| compound | space group | measured | functional | remark | result |
|---|---|---|---|---|---|
| lead tin telluride (Pb6SnTe7) | #148 | - | DFT (PBEsol) | - | crystal density 8.080 g/cm^3; average nearest-neighbor distance 3.187 Å; a-axis length 12.02 Å; cell parameter along the c axis 11.12 Å; Te-site bond length averaged over the 6 nearest neighbours 3.211 Å |
| Ni2MnGa intermetallic | #225 | density = 8.22 g/cm³ (L2_1, single crystal, X-ray density from cell with a = 5.805 A, X-ray diffraction), a = 5.823 Å (cubic austenite) | DFT (PBEsol) | - | crystal density 8.622 g/cm^3; average nearest-neighbor distance 2.474 Å; a-axis length 5.713 Å; Ga-site bond length averaged over the 8 nearest neighbours 2.474 Å |
| hcp aluminium | - | Al (phase not stated): density = 2.7 g/cm³ (293 K, cubic) | DFT (PBEsol) | - | crystal density 2.747 g/cm^3; average nearest-neighbor distance 2.839 Å; a-axis length 2.839 Å; cell parameter along the c axis 4.672 Å; Al-site bond length averaged over the 12 nearest neighbours 2.847 Å |
| PdPt intermetallic | #44 | - | DFT (PBEsol) | - | crystal density 16.99 g/cm^3; average nearest-neighbor distance 2.741 Å; a-axis length 3.889 Å; lattice parameter b 3.893 Å; cell parameter along the c axis 15.57 Å; Pd-site bond length averaged over the 12 nearest neighbours 2.751 Å |
| L12 MnZn3 | - | a = 3.86 Å (α, L1_2, below 320 C) | DFT (PBE) | not the ground state | crystal density 7.569 g/cm^3; average nearest-neighbor distance 2.690 Å; a-axis length 3.805 Å; shortest distance between zinc and a neighbouring atom 2.690 Å |
| Fe2RuPb intermetallic | #225 | - | DFT (PBEsol) | - | crystal density 12.04 g/cm^3; average nearest-neighbor distance 2.659 Å; a-axis length 6.142 Å; Pb-site bond length averaged over the 8 nearest neighbours 2.659 Å |
| double perovskite Cs2AgAsBr6 | - | - | DFT (PBEsol) | - | crystal density 4.886 g/cm^3; average nearest-neighbor distance 2.893 Å; a-axis length 10.80 Å; As-site bond length averaged over the 6 nearest neighbours 2.648 Å |
| copper nickel oxide (CuNi2O3) | #63 | - | DFT (PBE) | - | crystal density 6.642 g/cm^3; average nearest-neighbor distance 2.053 Å; a-axis length 4.131 Å; lattice parameter b 13.50 Å; cell parameter along the c axis 4.104 Å |
| CuTi intermetallic | #63 | CuTi (amorphous): density = 6.25 g/cm³ | DFT (PBEsol) | - | crystal density 6.707 g/cm^3; average nearest-neighbor distance 2.556 Å; a-axis length 2.556 Å; lattice parameter b 10.14 Å; cell parameter along the c axis 4.259 Å; Ti-site bond length averaged over the 13 nearest neighbours 2.772 Å |
| IrRuGeSi | #31 | - | DFT (PBEsol) | - | crystal density 11.61 g/cm^3; average nearest-neighbor distance 2.454 Å; a-axis length 3.006 Å; lattice parameter b 5.815 Å; cell parameter along the c axis 6.447 Å; Ru-site bond length averaged over the 10 nearest neighbours 2.678 Å |
| gallium(I) iodide (GaI) | #12 | - | rev-vdW-DF2 | - | crystal density 4.795 g/cm^3; average nearest-neighbor distance 2.900 Å; a-axis length 15.73 Å; lattice parameter b 4.320 Å; cell parameter along the c axis 16.17 Å; lattice angle β of the conventional cell 97.56 deg |
| lanthanum iron silicide (LaFe2Si2) | #139 | a = 4.042, c = 10.14 Å (X-ray diffraction) | DFT (PBE) | - | crystal density 6.246 g/cm^3; average nearest-neighbor distance 2.466 Å; a-axis length 4.055 Å; cell parameter along the c axis 9.920 Å; Fe-site bond length averaged over the 4 nearest neighbours 2.282 Å |
| lithium calcium aluminum antimonide (LiCaAlSb2) | #47 | - | DFT (PBE) | - | crystal density 3.141 g/cm^3; average nearest-neighbor distance 2.900 Å; a-axis length 4.346 Å; lattice parameter b 5.343 Å; cell parameter along the c axis 7.228 Å; Sb-site bond length averaged over the 4 nearest neighbours 2.826 Å |
| MgB2ZrO6 | #148 | - | DFT (PBE) | - | crystal density 3.810 g/cm^3; average nearest-neighbor distance 1.538 Å; a-axis length 4.791 Å; cell parameter along the c axis 15.34 Å; Mg-site bond length averaged over the 6 nearest neighbours 2.148 Å |
| titanium(IV) oxide (TiO2) | #154 | TiO2 (phase not stated): density = 4170 kg/m³ (rhombic form) | DFT (PBEsol) | - | crystal density 2.244 g/cm^3; average nearest-neighbor distance 1.808 Å; a-axis length 5.713 Å; cell parameter along the c axis 6.273 Å; Ti-site bond length averaged over the 4 nearest neighbours 1.808 Å |
| indium aluminum sulfide (InAl3S6) | #8 | - | r2SCAN meta-GGA | - | crystal density 3.193 g/cm^3; average nearest-neighbor distance 2.296 Å; a-axis length 15.83 Å; lattice parameter b 3.683 Å; cell parameter along the c axis 7.089 Å; lattice angle β of the conventional cell 102.5 deg |
| GaB3N2Sb2 | Pmm2 | - | rVV10 | - | crystal density 4.854 g/cm^3; average nearest-neighbor distance 1.712 Å; a-axis length 3.447 Å; cell parameter along the c axis 5.929 Å; average distance from the Sb site to the atoms in its nearest-neighbour shell 2.217 Å |
| PbVCO | P3m1 | - | rev-vdW-DF2 | - | crystal density 7.497 g/cm^3; average nearest-neighbor distance 1.965 Å; a-axis length 3.256 Å; cell parameter along the c axis 6.905 Å; V-site bond length averaged over the 4 nearest neighbours 1.893 Å |
| tantalum tungsten molybdenum nitride (TaWMo2N4) | #25 | - | DFT (PBE) | - | crystal density 12.21 g/cm^3; average nearest-neighbor distance 2.179 Å; a-axis length 2.898 Å; lattice parameter b 5.736 Å; cell parameter along the c axis 10.02 Å; N-site bond length averaged over the 6 nearest neighbours 2.203 Å |
| Cd2SSe | #156 | - | DFT (PBEsol) | - | crystal density 5.308 g/cm^3; average nearest-neighbor distance 2.560 Å; a-axis length 4.203 Å; cell parameter along the c axis 20.61 Å; Cd-site bond length averaged over the 4 nearest neighbours 2.575 Å |
| tungsten molybdenum sulfide (WMoS4) | #187 | - | rev-vdW-DF2 | - | crystal density 6.306 g/cm^3; average nearest-neighbor distance 2.413 Å; a-axis length 3.168 Å; cell parameter along the c axis 12.36 Å; Mo-site bond length averaged over the 6 nearest neighbours 2.410 Å |
| lead zirconium niobium oxide (Pb2ZrNbO6) | #123 | - | DFT-LDA | - | crystal density 8.592 g/cm^3; average nearest-neighbor distance 2.183 Å; a-axis length 4.063 Å; cell parameter along the c axis 8.132 Å; Nb-site bond length averaged over the 6 nearest neighbours 2.015 Å |
| gallium scandium nitride (GaScN2) | #8 | - | DFT (PBE) | - | crystal density 4.504 g/cm^3; average nearest-neighbor distance 2.011 Å; a-axis length 11.08 Å; lattice parameter b 3.334 Å; cell parameter along the c axis 5.788 Å; lattice angle β of the conventional cell 100.2 deg |
| Ru2Co3Ni3 | P-4m2 | - | DFT (PBEsol) | - | crystal density 10.36 g/cm^3; average nearest-neighbor distance 2.500 Å; a-axis length 3.548 Å; cell parameter along the c axis 7.067 Å; Ru-site bond length averaged over the 12 nearest neighbours 2.505 Å |